DFT results

crystal & system & method & result \\
\hline
intermediate 2 for H$_{3}$O⁺-promoted hydrolysis of the Si–O bond of SiF$_{3}$–OSi(OH)$_{3}$, a cluster model of SiO$_{2}$, in water & 2 further explicit waters, etchant at 1 mol/L, associative path; at this point: adduct & B3LYP-D4/C-PCM & interatomic distance r(Si-O) for the bond to the departing group 1.692 angstrom \\
fourth intermediate in the aqueous cleavage of the Si-N bond of Si(NHSiH3)F2-NHSiH3 (a cluster model of silicon nitride) by HF2⁻ & 3 further explicit waters, etchant at 1 mol/L, associative path; at this point: adduct & B3LYP-D4/C-PCM & Si–O distance to the incoming group 1.930 angstrom; entering group–reaction centre–leaving group bond angle 82 degrees \\
the second transition state in the aqueous cleavage of the Si-O bond of Si(OH)F2-OSiH3 (a cluster model of SiO2) by HF & 2 further explicit waters, etchant at 1 mol/L, associative path; at this point: H transfer & B3LYP-D4/C-PCM & interatomic distance r(Si-O) for the bond to the departing group 1.821 angstrom; magnitude of the imaginary wavenumber 446 cm^-1 \\
second transition state in the aqueous cleavage of the Si-O bond of Si(OH)3-OTi(OH)3 (a cluster model of a silicate of Ti) by H3PO4 & 3 further explicit waters, etchant at 1 mol/L, associative path; at this point: Si-O breaks & B3LYP-D4/C-PCM & interatomic distance r(Si-O) for the bond to the departing group 2.052 angstrom; magnitude of the imaginary wavenumber 60 cm^-1 \\
second transition state in the aqueous cleavage of the Si-O bond of SiF3-OZr(OH)3 (a cluster model of a silicate of Zr) by HF & 3 further explicit waters, etchant at 1 mol/L, associative path; at this point: 2 H transfers & B3LYP-D4/C-PCM & interatomic distance r(Si-O) for the bond to the departing group 1.645 angstrom; magnitude of the imaginary wavenumber 472 cm^-1 \\
fourth intermediate in the aqueous cleavage of the Si-O bond of SiF3-OSi(OH)3 (a cluster model of SiO2) by F⁻ & 4 further explicit waters, etchant at 1 mol/L, associative path; at this point: adduct & B3LYP-D4/C-PCM & interatomic distance r(Si-O) for the bond to the departing group 1.920 angstrom \\
transition state in the aqueous cleavage of the Si-O bond of Si(CH3)2-O in the ring Si(CH3)2O(SiH2O)2 (a cluster model of a low-k organosilicate) by H3PO4 & 3 further explicit waters, etchant at 1 mol/L, direct path with no adduct; at this point: Si-O forms, Si-O breaks and 3 H transfers & B3LYP-D4/C-PCM & interatomic distance r(Si-O) for the bond to the departing group 1.879 angstrom; magnitude of the imaginary wavenumber 270 cm^-1; Si···O distance for the bond being formed 1.957 angstrom; angle of the bond being formed to the leaving-group bond 172 degrees \\
the first transition state in the aqueous cleavage of the Si-O bond of Si-OH at a corner of the cube Si8O12, whose other corners bear H (a cluster model of SiO2) by water & 3 further explicit waters, in pure water, associative path; at this point: Si-O forms & B3LYP-D4/C-PCM & interatomic distance r(Si-O) for the bond to the departing group 1.652 angstrom; magnitude of the imaginary wavenumber 118 cm^-1; Si···O distance for the bond being formed 2.260 angstrom; angle of the bond being formed to the leaving-group bond 78 degrees \\
gas-phase reaction MoOF4 + Si(OCH3)(OSiH3)3 → Mo(OSi(OSiH3)3)(CH3O)F4 & second reactant: a molecular model of a methoxy group; surface modeled: silica & ωB97X-V & d(Si–O) of the broken bond in the product 4.06 angstrom; Mayer bond order of the broken Si-O bond in the product 0.00 \\
the first transition state in the aqueous cleavage of the Si-O bond of SiF3-OSn(OH)3 (a cluster model of a silicate of Sn) by HF with H3O⁺ & 3 further explicit waters, etchant at 1 mol/L, its parts already together, associative path; at this point: Si-F forms and H transfer & B3LYP-D4/C-PCM & interatomic distance r(Si-O) for the bond to the departing group 1.582 angstrom; magnitude of the imaginary wavenumber 287 cm^-1; Si···F distance for the bond being formed 2.267 angstrom; angle of the bond being formed to the leaving-group bond 85 degrees \\
first intermediate in the aqueous cleavage of the Si-O bond of Si-OH at a bridgehead of the cage Si(OSiH2O)3SiH (a cluster model of SiO2) by water & 3 further explicit waters, in pure water, associative path; at this point: adduct & B3LYP-D4/C-PCM & interatomic distance r(Si-O) for the bond to the departing group 1.670 angstrom \\
the first transition state in the aqueous cleavage of the Si-O bond of SiF3-OSi(OH)3 (a cluster model of SiO2) by OH⁻ & no further explicit waters, etchant at 1 mol/L, associative path; at this point: Si-O forms and H transfer & B3LYP-D4/C-PCM & interatomic distance r(Si-O) for the bond to the departing group 1.578 angstrom; magnitude of the imaginary wavenumber 89 cm^-1; Si···O distance for the bond being formed 2.585 angstrom; angle of the bond being formed to the leaving-group bond 82 degrees \\
first intermediate in the aqueous cleavage of the Si-O bond of SiF3-OSn(OH)3 (a cluster model of a silicate of Sn) by water & 3 further explicit waters, in pure water, associative path; at this point: adduct & B3LYP-D4/C-PCM & interatomic distance r(Si-O) for the bond to the departing group 1.603 angstrom \\
second transition state in the aqueous cleavage of the Si-O bond of Si(CH3)(OH)2-OSiH3 (a cluster model of a low-k organosilicate) by acid hydrolysis with H3O⁺ & no further explicit waters, etchant at 1 mol/L, associative path; at this point: Si-O breaks & B3LYP-D4/C-PCM & interatomic distance r(Si-O) for the bond to the departing group 2.372 angstrom; magnitude of the imaginary wavenumber 115 cm^-1 \\
fifth transition state in the aqueous cleavage of the Si-O bond of SiF3-OSiH3 (a cluster model of SiO2) by F⁻ & 4 further explicit waters, etchant at 1 mol/L, associative path; at this point: Si-O breaks & B3LYP-D4/C-PCM & interatomic distance r(Si-O) for the bond to the departing group 2.759 angstrom; magnitude of the imaginary wavenumber 68 cm^-1 \\
intermediate in the aqueous cleavage of the Si-O bond of SiH(SiH3)2-OH (a cluster model of silicon) by acid hydrolysis with H3O⁺ & 3 further explicit waters, etchant at 1 mol/L, associative path; at this point: adduct & B3LYP-D4/C-PCM & interatomic distance r(Si-O) for the bond to the departing group 2.213 angstrom \\